Calculated properties

Formula; Symmetry; System; Functional; Result
Fe6IrGe; P4/mmm, No. 123; -; r2SCAN meta-GGA; "ρλ along the worst axis 11.7 ×10⁻¹⁶ Ω m²; spin polarization P of the electric current 65 %"
Zn3MnS4; Pmn21; -; r2SCAN meta-GGA; V/N 20.9 Å³/atom
CaPt2Ge2; P4/nmm, No. 129; -; r2SCAN meta-GGA; "plasma frequency ωp 4.88 eV; rms Fermi velocity ⟨v_F²⟩^(1/2) 6.47 ×10⁵ m/s; figure of merit ρ0λ 13.7 ×10⁻¹⁶ Ω m²; minimum plasma energy ħω_p 1.85 eV; maximum plasma energy ħω_p 5.83 eV; ρλ along the most favorable axis 9.59 ×10⁻¹⁶ Ω m²"
MnB2O4; P21/c; -; r2SCAN+U; "band-gap shift per unit pressure 2.8 meV/GPa; theoretical volume deformation potential of the band gap aV -0.47 eV; theoretical slope of the minimum direct gap vs. ln(V/V0) -0.45 eV; d ln M/d ln V 0.05; B 169 GPa"
Ga9As8N; P31m, No. 157; -; r2SCAN meta-GGA; bulk modulus B0 78 GPa
MgMnNi2C; P4/mmm, No. 123; -; r2SCAN meta-GGA; "ratio of absorption cross-section to particle volume for a small sphere suspended in water at wavelengths of 400 to 700 nm 18 μm²/μm³; ratio of absorption cross-section to particle volume for a small sphere suspended in water at wavelengths of 700 to 1350 nm 4.5 μm²/μm³"
Ca2YAgTe4; P2/m, No. 10; -; r2SCAN+rVV10; "hull distance 62 meV atom⁻¹; cohesive energy 4.19 eV/atom; crystal density 5.39 g/cc; SOC-corrected formation energy -1.434 eV/atom"
TlAg2RhBr6; R-3, No. 148; -; r2SCAN+rVV10; "shortest Rh–Br distance 2.49 Å; shortest Ag–Br distance 2.86 Å; shortest Tl–Ag distance 3.25 Å"
Tl3Cd2Cl7; Pbam, No. 55; -; r2SCAN+rVV10; V/N 27.8 Å³/atom
La2NiPuO8; P-1, No. 2; -; r2SCAN+U; "magnetic moment at the Ni site 0.89 μ_B; magnetic moment at the Pu site 1.03 μ_B"
Y2NiCuC; P4/mmm, No. 123; -; r2SCAN meta-GGA; "unscreened intraband plasma energy 4.42 eV; smallest principal Drude plasma energy ħω_p 3.81 eV; ħω of the lowest plasmon 13.66 eV; percentage of solar radiation absorbed by an opaque slab 47 %; fraction of daylight transmitted by a 10-nm-thick film 33 %; hyperbolic window width 0.00 eV"
Sc2CSe; R-3m; -; r2SCAN meta-GGA; DOS at the Fermi level 0.050 per eV per atom
YTh3O8; C2/m, No. 12; -; r2SCAN meta-GGA; "electron DOS effective mass 3.4 m₀; effective density of states in the conduction band at 300 K 1.6e+20 cm⁻³; energy offset of the next same-spin conduction band 4.08 eV; energy of the opposite-spin conduction band minimum above the CBM 4.05 eV; hole effective mass 3.0 m₀; DOS effective mass m*_DOS (holes) 3.6 m₀"
Bi4GeSe7; P-3m1, No. 164; -; HSE06 hybrid DFT; "theoretical Eg^dir 0.86 eV; theoretical energy gap including spin-orbit interaction 0.22 eV; theoretical spin-orbit-corrected direct band-gap energy 0.22 eV"
Cs4NpF10; I4/m, No. 87; -; r2SCAN shifted to the HSE06 gap; "refractive index for 589 nm light polarised normal to the c axis 1.46; index of refraction along c at a wavelength of 589 nm 1.33"
CsCdPuS3; Cmcm, No. 63; -; r2SCAN+rVV10; "Cs-site Vzz 5.18 ×10²¹ V/m²; electric field gradient asymmetry η at the cesium nucleus 0.21; Cs quadrupolar coupling magnitude 0.429 MHz; highest-frequency Cs NQR line 0.092 MHz; Cd-site Vzz -8.87 ×10²¹ V/m²; electric field gradient asymmetry η at the cadmium nucleus 0.15"
C5H10N10O2; P-1; -; r2SCAN+rVV10; "hull distance 462 meV atom⁻¹; cohesive energy 4.21 eV/atom; crystal density 1.50 g/cc"
RhCuSn4; I4/mcm, No. 140; 119Sn Mössbauer parameters; r2SCAN meta-GGA; "isomer shift (IS) at the Sn site relative to CaSnO3 or SnO2 2.16 mm/s; QS(Sn) 0.47 mm/s; Sn-site Vzz -5.15 ×10²¹ V/m²; electric field gradient asymmetry η at the tin nucleus 0.79"
Zr3Co6Ga2; Im-3m, No. 229; -; r2SCAN meta-GGA; "number of electrons in occupied 4d states per Zr atom 3.1; centroid of the occupied Zr 4d PDOS (EF = 0) -2.29 eV; number of electrons in occupied 3d states per Co atom 7.8; centroid of the occupied Co 3d PDOS (EF = 0) -2.51 eV; number of electrons in occupied 4s states per Ga atom 1.2; centroid of the occupied Ga 4s PDOS (EF = 0) -7.58 eV"
Na2SrP2S6·8H2O; C2/c, No. 15; -; r2SCAN+rVV10; "hull distance 15 meV atom⁻¹; cohesive energy 3.68 eV/atom; crystal density 2.04 g/cc"
Sr2PtScO6; Fm-3m, No. 225; -; r2SCAN meta-GGA; "Sr-site Vzz 0.00 ×10²¹ V/m²; Pt-site Vzz 0.00 ×10²¹ V/m²; Sc-site Vzz 0.00 ×10²¹ V/m²; O-site Vzz 9.86 ×10²¹ V/m²; electric field gradient asymmetry η at the oxygen nucleus 0.00; O quadrupolar coupling magnitude 6.11 MHz"
Cs2NaTlF6; Fm-3m, No. 225; -; r2SCAN meta-GGA; "electron DOS effective mass 0.80 m₀; effective density of states in the conduction band at 300 K 1.8e+19 cm⁻³; energy offset of the second conduction band from the first 4.43 eV; hole effective mass 15 m₀; DOS effective mass m*_DOS (holes) 30 m₀; Nv at 300 K 4.1e+21 cm⁻³"
Ti4Mn3Al; P4/mmm; -; r2SCAN meta-GGA; "d ln M/d ln V 3.90; B 131 GPa"
Ca3HgF8; Pm-3m, No. 221; -; r2SCAN meta-GGA; heat of formation -3.58 eV/atom